Compound, Symmetry, Case, Method, Remark, Result, experiment
Hg3Zn2S5, R3m, -, PET-MAD-S 1.6 (machine-learned potential), -, shear modulus (Hill average) 18.97 GPa; Young's modulus (Hill average) 51.58 GPa; elastic constant C11 85.69 GPa; elastic constant C12 45.27 GPa; elastic constant C13 44.25 GPa; elastic constant C33 116.9 GPa, -
YBa2Ag3O6, "P4/mmm, #123", 8 GPa, optB88-vdW, -, density of states within about 0.4 eV of the Fermi level 0.105 states/eV per atom, -
Ni3AgSn2Sb, "Cm, #8", -, WC, doubtful: it includes the strain energy of another functional's geometry, formation energy -0.1 eV/atom, -
Na3CrH6, C2/m, -1% biaxial strain in the (001) plane, DFT (PBEsol), -, net magnetic moment 0.3 μB/atom, -
V2RhPt, "P4/mmm, #123", -, GW (G0W0@PBE), -, density of states within about 0.2 eV of the Fermi level 0.787 states/eV per atom; mean Fermi velocity 4.418 10⁵ m/s, -
Sr2CaGa2P4, "P1, #1", -, DFT (PBEsol), -, mean electron effective mass 0.39 m_e, -
CaSeO4, "I4_1/a, #88", in the unit cell of CaMoO4, DFT (r2SCAN), doubtful, hole mass (harmonic mean over directions) 6.368 m_e, -
Ag2ZnGeSe3Te, "Cm, #8", -, SG4, -, volume 25 Å³/atom, -
ordered In0.75Al0.25Sb0.25P0.5As0.25, "Ima2, #46", +2% equibiaxial strain in (001), hybrid DFT (HSE06), -, volume 28 Å³/atom, -
LiScTiCoCu2Al3, "Pm, #6", -, DFT-LDA, -, density of states within about 0.2 eV of the Fermi level 0.683 states/eV per atom, -
Y2Pt2In, "P4/mbm, #127", +3% equibiaxial strain in (001), PBEsol+D3(BJ)+SOC, doubtful, density of states within about 0.2 eV of the Fermi level 0.517 states/eV per atom, -
Ca3AlN3, "Cmcm, #63", in the unit cell of Ca3MnN3, hybrid DFT (HSE06), -, calculated band gap 1.3 eV, -
HfPo, "P6_3/mmc, #194", -, DFT (r2SCAN), -, density of states within about 0.2 eV of the Fermi level 0.319 states/eV per atom, -
TbOF, "Cmme, #67", -, DFT (PBEsol), -, density 9.133 g/cm³; mean distance to the nearest neighbour 2.291 Å; lattice constant a 4.787 Å; lattice constant b 4.834 Å; lattice constant c 6.094 Å; mean distance from the Tb site to its 9 nearest neighbours 2.398 Å, TbOF (phase not stated): density 7.89 g/cm³
ordered Cd0.25Zn0.75O, "P-4m2, #115", -0.75% equibiaxial strain in (001), WC, -, volume 13 Å³/atom, -
Cr2Fe3Sn3, Pmmm, -, SevenNet-0 (machine-learned potential), -, bulk modulus 95 GPa, -
Co2NiSn, "P4/mmm, #123", in the unit cell of Co2NiGa, PBEsol+DMFT, -, largest lasting moment of a d shell in the paramagnet 0.640 μB; largest instantaneous moment of a d shell 1.491 μB; mass enhancement of the quasiparticles 1.990, -
Zr6CBi, "R-3, #148", in the unit cell of Zr6CSb, DFT (r2SCAN), -, mean distance to the nearest neighbour 2.370 Å; mean distance from the Bi site to its 12 nearest neighbours 3.215 Å, -
Ag5F4I, I4/m, +1.5% biaxial strain in the (001) plane, hybrid DFT (HSE06), -, "calculated smallest direct gap 2.253 eV; energy relative to the unstrained cell 2.168 meV/atom; mean in-plane stress, positive in tension 1.395 GPa", -
CoNi5Cu4, "P4/mmm, #123", -0.8% [100] uniaxial strain, DFT (PBEsol), -, calculated band gap 0.0 eV, -
Y2MnPt3Si4, "P-4m2, #115", -, r2SCAN+rVV10, -, formation energy -1.0 eV/atom, -
Sc3In2Ga2N7, "R3m, #160", -, hybrid DFT (HSE06), -, formation energy -0.8 eV/atom, -
Rb2SnBr2I2, "I4/mmm, #139", -, LAK, -, formation energy -1.5 eV/atom, -
C4O6, P21/c, -, DD-RSH-CAM+SOC, -, onset of strong absorption (10 per μm) 7.518 eV; reflectance at 589 nm 5.427 %; refractive index at 589 nm 1.607; extinction coefficient at 589 nm 0.000; refractive index at 193 nm 1.811; extinction coefficient at 193 nm 0.000, -
Zr2TaS5Te, "Cm, #8", -, DFT (r2SCAN), doubtful, density of states within about 0.2 eV of the Fermi level 0.388 states/eV per atom, -
Au2Nb2SeS5, Cm, -, WC, -, calculated band gap 0.0 eV, -
C28H24N2O4S4, "P-1, #2", 1.5 GPa, r2SCAN+D3(BJ), -, lattice constant a 4.561 Å; lattice constant b 10.71 Å; lattice constant c 12.32 Å; density 1.682 g/cm³; mean distance to the nearest neighbour 1.201 Å; shortest distance from C to its first shell of neighbours 1.078 Å, -
ScMo2B6, "P6/mmm, #191", -, r2SCAN+rVV10, -, volume 9 Å³/atom, -
Sc2HfNiCu2Al3, "Amm2, #38", +1.2% equibiaxial strain in (001), MS-PBEl, -, density of states within about 0.2 eV of the Fermi level 0.583 states/eV per atom, -
YCoNi3Sn6, "Cm, #8", -2% equibiaxial strain in (001), PBEsol+DMFT, -, largest lasting moment of a d shell in the paramagnet 0.135 μB; largest instantaneous moment of a d shell 1.332 μB; mass enhancement of the quasiparticles 1.175, -
CoPd3, "P4/nmm, #129", in the unit cell of CoNi3, hybrid DFT (HSE06), -, net magnetic moment 0.7 μB/atom, "unstrained CoPd3 (phase not stated): saturation moment per atom 0.85 μB (extrapolated to 0 K and infinite field, magnetic induction)"
Ta3Fe2Cu, P4/mmm, -, PBEsol+DMFT, -, largest lasting moment of a d shell in the paramagnet 0.827 μB; largest instantaneous moment of a d shell 1.851 μB; mass enhancement of the quasiparticles 1.979, -